| Compound | Symmetry | System | Functional | Remark | Result |
|---|---|---|---|---|---|
| Hf3VTe8 | R-3m | nanosheet, 2-layer stack | r²SCAN+D3(BJ) | doubtful | net moment 0.1 μB per atom |
| TaWS3Se | - | P-on-S substitution (P_S) (site 1 of 3) in a sheet, 1/18 substitution | HSE06 | doubtful: it includes the strain energy of another functional's geometry | substitution energy 1.9 eV |
| (0 1 0)-oriented ordered Mg0.5Zn0.5Se0.75Te0.25 surface | Cm | film thickness 6.3 Å | HSE06 | - | ionization potential 6.3 eV |
| (0 1 0)-oriented Cu2CdSiSSe3 surface | Cm | film thickness 11.9 Å | HSE06 | - | electron affinity 4.1 eV |
| (1 0 1)-oriented rutile vanadium(IV) oxide surface | - | film thickness 9.5 Å | MACE-MPA-0 (machine-learned potential) | - | surface energy 0.9 J/m² |
| (11-20)-oriented CaSnTeO6 surface | P312 | film thickness 7.9 Å | HISS | - | electron affinity 4.7 eV |
| Mg4IrRhGe2 | P-6m2 | - | r²SCAN+SOC | doubtful | density of states within about 0.4 eV of the Fermi level 0.277 states/eV per atom |
| Sc8Bi3AsTe4 | R-3m | I substituting for Te (site 1 of 2), 1 in 8 | r2SCAN | - | density of states within about 0.4 eV of the Fermi level 0.531 states/eV per atom |